Calculated properties

At the WC level, the (110) surface of TaRuNiAl [P4mm] (8.4 Å film) shows a DOS near E$_{F}$ (about ±0.2 eV) of 0.735 states/eV per atom. At the LDA level, the (100) monoclinic WP$_{2}$ surface (14.9 Å thick film) shows a DOS near E$_{F}$ (about ±0.2 eV) of 0.439 states/eV per atom. According to PBE, the (001) η-AuSn$_{4}$ surface [Ccce] (10.0 Å thick film) (remark: doubtful) has a DOS near E$_{F}$ (about ±0.2 eV) of 0.463 states/eV per atom. According to r2SCAN, a (001) film of In1 Te1 (≈9 Å thick, In → Zn substitution at the outermost In sites) has a DOS near E$_{F}$ (about ±0.2 eV) of 0.313 states/eV per atom.